Formula, Case, Theory, Remark, Result
gaseous GeMe2Et, name: ethyldimethylgermanium, ωB97M-V without VV10//ωB97X-D3(BJ), not checked against measurements, static electronic polarizability (α_xx + α_yy + α_zz)/3 13.1 Å^3
rock salt Ga0.75Sc0.25N with B on 4.17% of the cation sites, "stress-free, one quasi-random Ga34Sc12B2N48 cell", r2SCAN+rVV10, -, average effective coordination number of N 5.0; average bond length of N 2.042 Å